Computed values

Within HSE06, tetragonal cesium tin bromide is found to have an atomic volume of 39.8 Å3/atom.
Ti₂CuAl₂ (space group I4mm) (+2% biaxial strain parallel to (001)) was studied in r²SCAN, where its atomic volume equals 15.3 Å3/atom.
Within SCAN, Sc₅AuAg₄ (space group P4/mmm) is found to have a DOS near EF (about ±0.2 eV) of 0.687 states/eV per atom.
cesium diuranate (Cs₂U₂O₇) (space group C2/m) (+1.5% biaxial strain parallel to (001)) was studied in PBEsol, where its atomic volume equals 19.8 Å3/atom.
Within r2SCAN+D3(BJ), NaLiZnTe₂ (space group P3m1) (remark: doubtful: it includes the strain energy of another functional's geometry) is found to have an E_form of -0.91 eV atom⁻¹.
Within HSE06+D3(BJ), HfTiV2Se2Te6 (space group P1) (on the lattice of HfTiZr2Se2Te6) is found to have a theoretical band gap of 0.00 eV.
Within PBEsol, Ca₂CdO₃ (space group Immm) is found to have an ε(0) of 16.6.
SrMg₂Zn₂ (space group I4/mmm) was studied in PBEsol, where its E_form equals -0.16 eV atom⁻¹.